Relaxed structures from a DFT study of P substituting for Ni at the (111) twin boundary in MnP-type NiSi

They can include metastable forms and reference structures, such as a clean host or a free molecule. Learned potentials proposed many of the starting structures, and made any amorphous part.

A bicrystal and its third vector (Ni119PSi120), relaxed in r2SCAN:
240
Lattice="10.3848 6.2326 0 -7.9396 6.2326 0 0 0 25.4985" pbc="T T T"
Ni 0.1 1.311 0
Ni -0.789 5.011 0
Ni 5.321 5.01 0
Ni -1.726 7.544 0
Ni 4.383 7.544 0
Ni 3.483 11.246 0
Si -4.02 7.244 1.133
Si 2.082 7.242 1.131
Si 8.193 7.243 1.134
Ni 2.185 2.549 1.295
Si -0.031 3.242 1.3
Si -2.476 4.264 1.334
Si 3.632 4.259 1.331
Ni 0.352 8.783 1.299
Ni 6.463 8.786 1.299
Si -1.861 9.475 1.302
Si 4.244 9.477 1.296
Si 1.797 10.494 1.333
Ni -4.697 5.041 1.533
Ni 1.411 5.038 1.534
Ni 7.518 5.039 1.547
Si -6.437 6.58 1.649
Si -0.328 6.579 1.653
Si 5.783 6.581 1.651
Ni -2.548 6.247 2.486
Ni 3.56 6.247 2.477
Ni 9.666 6.243 2.487
Ni -1.692 2.528 2.761
Ni -3.521 8.758 2.761
Ni 2.583 8.758 2.755
Si 2.142 2.169 3.495
Si 0.311 8.407 3.503
Si 6.424 8.406 3.502
Ni 0.434 3.694 3.665
Ni -1.4 9.925 3.677
Ni 4.711 9.926 3.656
Si -4.283 5.475 3.798
Si 1.822 5.482 3.794
Si 7.933 5.476 3.808
Si -1.816 4.501 3.891
Si 4.291 4.502 3.879
Si 2.457 10.726 3.889
Ni -6.516 6.235 3.998
Ni -0.407 6.243 4.005
Ni 5.705 6.242 3.997
Si -0.295 1.534 4.245
Si 3.98 7.767 4.236
Si -2.131 7.764 4.257
Ni -4.384 7.473 4.982
Ni 1.721 7.477 4.989
Ni 7.837 7.477 4.99
Ni -3.532 3.741 5.24
Ni 2.57 3.737 5.223
Ni 0.741 9.968 5.246
Si 4.586 9.665 5.941
Si 0.312 3.438 5.953
Si -1.512 9.668 5.966
Ni -1.395 4.97 6.184
Ni 4.717 4.966 6.164
Ni 2.879 11.189 6.179
Si -6.108 6.718 6.305
Si -0.001 6.732 6.319
Si 6.112 6.731 6.31
Si -3.646 5.73 6.397
Si 2.458 5.724 6.378
Si 8.568 5.729 6.402
Ni -0.42 1.263 6.534
Ni 3.855 7.496 6.518
Ni -2.26 7.499 6.555
Si 3.978 2.802 6.721
Si -2.122 2.798 6.752
Si 2.148 9.019 6.759
Ni 6.006 8.736 7.442
Ni 1.716 2.48 7.451
Ni -0.108 8.716 7.476
Ni -5.363 4.967 7.713
Ni 0.735 4.981 7.722
Ni 6.849 4.979 7.732
Si -1.512 4.696 8.479
Si 4.592 4.676 8.459
Si 2.764 10.912 8.469
Ni -3.244 6.211 8.729
Ni 2.871 6.212 8.667
Ni 8.984 6.213 8.716
Si 0.006 1.732 8.825
Si -1.821 7.967 8.845
Si 4.293 7.964 8.794
Si -5.494 6.961 8.871
Si 0.635 6.975 8.921
Si 6.762 7.002 8.866
Ni -2.232 2.537 9.04
Ni 3.862 2.502 8.989
Ni 2.029 8.755 9.054
Si -3.962 4.038 9.221
Si 2.151 4.033 9.187
Si 0.312 10.276 9.225
Ni -0.116 3.7 9.981
Ni 5.969 3.71 9.997
Ni 4.149 9.911 9.965
Ni 5.041 6.23 10.143
Ni -7.222 6.202 10.228
Ni -1.109 6.22 10.242
Si 2.8 5.965 10.972
Si -3.34 5.847 11.081
Si 8.891 5.884 11.073
Ni -5.103 7.365 11.109
Ni 7.154 7.43 11.147
Ni 1.037 7.421 11.204
Si 4.327 2.791 11.288
Si 0.63 1.944 11.406
Si -1.805 2.994 11.434
Ni -4.034 3.652 11.433
Ni 2.061 3.692 11.419
Si -1.174 8.198 11.426
Si 4.916 8.153 11.4
Si 2.481 9.241 11.422
Ni 0.278 9.91 11.434
Si -5.77 5.191 11.612
Si 0.338 5.233 11.613
Si 6.5 5.262 11.597
Ni -1.066 1.222 12.749
P 3.662 4.522 12.749
Ni -1.949 4.915 12.749
Ni -2.874 7.409 12.75
Ni 3.204 7.483 12.749
Ni 2.326 11.15 12.748
Si -5.77 5.19 13.887
Si 0.338 5.233 13.885
Si 6.499 5.262 13.902
Si 0.63 1.942 14.092
Si -1.806 2.993 14.065
Ni -4.034 3.651 14.065
Ni 2.06 3.692 14.079
Si -1.174 8.197 14.073
Si 4.916 8.152 14.098
Si 2.481 9.241 14.076
Ni 0.277 9.909 14.064
Si 4.327 2.791 14.212
Ni 1.038 7.421 14.295
Si -3.34 5.846 14.417
Si 8.891 5.883 14.425
Ni -5.104 7.364 14.389
Ni 7.154 7.429 14.352
Si 2.8 5.964 14.526
Ni -7.223 6.202 15.271
Ni -1.109 6.219 15.258
Ni 5.04 6.23 15.356
Ni -0.116 3.699 15.517
Ni 5.969 3.709 15.502
Ni 4.149 9.911 15.533
Si -3.962 4.037 16.277
Si 2.151 4.032 16.311
Si 0.312 10.275 16.273
Ni 2.029 8.754 16.444
Ni -2.232 2.537 16.457
Ni 3.862 2.502 16.509
Si -5.494 6.96 16.628
Si 0.635 6.975 16.577
Si 6.761 7.002 16.632
Si 0.005 1.731 16.674
Si -1.821 7.966 16.654
Si 4.293 7.964 16.705
Ni -3.244 6.21 16.771
Ni 2.87 6.212 16.832
Ni 8.983 6.212 16.783
Si -1.512 4.694 17.02
Si 4.593 4.675 17.04
Si 2.764 10.911 17.029
Ni -5.363 4.967 17.785
Ni 0.735 4.981 17.776
Ni 6.849 4.979 17.766
Ni 1.715 2.48 18.048
Ni -0.108 8.716 18.023
Ni 6.006 8.736 18.056
Si -2.122 2.798 18.746
Si 2.148 9.018 18.739
Si 3.977 2.802 18.778
Ni -2.261 7.498 18.944
Ni -0.42 1.262 18.965
Ni 3.855 7.496 18.98
Si -3.646 5.73 19.102
Si 2.458 5.725 19.12
Si 8.568 5.729 19.096
Si -6.108 6.718 19.193
Si -0.001 6.732 19.18
Si 6.111 6.73 19.188
Ni -1.395 4.97 19.314
Ni 4.717 4.966 19.335
Ni 2.879 11.189 19.319
Si 0.311 3.438 19.546
Si -1.513 9.668 19.532
Si 4.586 9.665 19.558
Ni -3.532 3.74 20.258
Ni 2.57 3.738 20.275
Ni 0.741 9.968 20.252
Ni -4.386 7.473 20.517
Ni 1.721 7.476 20.51
Ni 7.836 7.477 20.508
Si -2.131 7.765 21.242
Si -0.296 1.534 21.253
Si 3.979 7.767 21.262
Ni -6.516 6.236 21.5
Ni -0.408 6.244 21.493
Ni 5.705 6.242 21.5
Si -1.816 4.501 21.606
Si 4.29 4.502 21.619
Si 2.458 10.726 21.609
Si -4.283 5.474 21.701
Si 1.821 5.481 21.705
Si 7.933 5.476 21.69
Ni 0.433 3.694 21.834
Ni -1.4 9.925 21.822
Ni 4.711 9.926 21.844
Si 2.141 2.169 22.004
Si 0.31 8.408 21.996
Si 6.424 8.405 21.997
Ni -1.693 2.528 22.737
Ni -3.521 8.758 22.738
Ni 2.583 8.758 22.744
Ni -2.547 6.247 23.013
Ni 3.56 6.247 23.021
Ni 9.666 6.243 23.012
Si -6.437 6.58 23.849
Si -0.328 6.579 23.845
Si 5.783 6.581 23.847
Ni -4.697 5.041 23.965
Ni 1.411 5.038 23.965
Ni 7.518 5.039 23.952
Ni 2.185 2.549 24.204
Si -0.031 3.242 24.199
Si -2.476 4.264 24.165
Si 3.632 4.259 24.167
Ni 0.352 8.783 24.2
Ni 6.463 8.786 24.2
Si -1.861 9.475 24.197
Si 4.244 9.477 24.203
Si 1.797 10.494 24.166
Si -4.02 7.244 24.366
Si 2.082 7.242 24.367
Si 8.193 7.243 24.364

A bicrystal and its third vector (Ni39PSi40), relaxed in r2SCAN:
80
Lattice="6.1081 0 0.0001 -1.8314 6.2326 -0.0003 0.0005 -0.0013 25.6844" pbc="T T T"
Ni 0.114 1.318 0.001
Ni -0.781 5.018 0.001
Si 3.927 1.017 1.135
Ni 2.195 2.556 1.298
Si -0.021 3.249 1.302
Si 3.638 4.267 1.332
Ni 1.418 5.046 1.545
Si 1.513 0.354 1.655
Ni 5.401 0.02 2.483
Ni 4.424 2.534 2.761
Si 2.15 2.182 3.5
Ni 0.438 3.706 3.671
Si 1.832 5.486 3.803
Si 4.298 4.507 3.892
Ni 1.43 0.017 4.005
Si -0.291 1.543 4.247
Ni 3.562 1.251 4.989
Ni 2.579 3.745 5.234
Si 0.319 3.453 5.959
Ni -1.394 4.976 6.192
Si 1.837 0.504 6.315
Si 2.459 5.735 6.395
Ni 5.689 1.278 6.538
Si 3.985 2.808 6.74
Ni 1.728 2.503 7.452
Ni 0.744 4.979 7.742
Si 4.605 4.677 8.496
Ni 2.878 6.211 8.691
Si 0.023 1.754 8.832
Si 2.458 0.755 8.87
Ni 3.874 2.511 9.017
Si 2.139 4.023 9.231
Ni -0.143 3.697 10.066
Ni 0.729 0.005 10.186
Si 2.765 5.948 11.013
Ni 2.814 1.165 11.143
Si 4.294 2.836 11.344
Si 0.606 1.912 11.504
Ni 2.039 3.688 11.474
Si 0.321 5.268 11.68
Ni 4.973 1.208 12.843
P 3.596 4.535 12.843
Si 0.325 5.264 14.007
Si 0.607 1.909 14.183
Ni 2.041 3.685 14.214
Si 4.297 2.835 14.344
Ni 2.816 1.162 14.544
Si 2.767 5.947 14.674
Ni 0.731 0.002 15.5
Ni -0.141 3.694 15.623
Si 2.141 4.021 16.456
Ni 3.876 2.508 16.67
Si 2.459 0.751 16.816
Si 0.025 1.751 16.854
Ni 2.88 6.208 16.996
Si 4.607 4.674 17.191
Ni 0.746 4.976 17.945
Ni 1.729 2.5 18.235
Si 3.987 2.805 18.947
Ni 5.691 1.275 19.149
Si 2.461 5.732 19.292
Si 1.839 0.501 19.371
Ni -1.392 4.973 19.495
Si 0.321 3.45 19.728
Ni 2.58 3.742 20.452
Ni 3.564 1.248 20.698
Si -0.289 1.54 21.44
Ni 1.431 0.014 21.682
Si 4.3 4.504 21.795
Si 1.834 5.483 21.884
Ni 0.44 3.703 22.016
Si 2.152 2.179 22.187
Ni 4.426 2.531 22.926
Ni 5.402 0.017 23.204
Si 1.514 0.351 24.032
Ni 1.419 5.043 24.141
Ni 2.197 2.553 24.389
Si -0.019 3.247 24.385
Si 3.64 4.264 24.354
Si 3.927 1.014 24.552
